Computed values

## Cd₄SSe₃ (R3m), +1% biaxial strain parallel to (0001)
hybrid DFT (HSE06) results
(0001) out-of-plane strain: -0.829 %

## TiZrTaSe₆ (titanium zirconium tantalum selenide) (P3m1), +0.75% biaxial strain parallel to (0001)
r2SCAN+rVV10 results
(0001) out-of-plane strain: -0.374 %

## MgZn₇O₈ (magnesium zinc oxide) (P3m1), +3% biaxial strain parallel to (0001)
DFT (r2SCAN) results
(0001) out-of-plane strain: -3.378 %

## Ni3Sn (P63/mmc), +1.6% biaxial strain in the (0001) plane
DFT (r2SCAN) results
(0001) out-of-plane strain: -1.173 %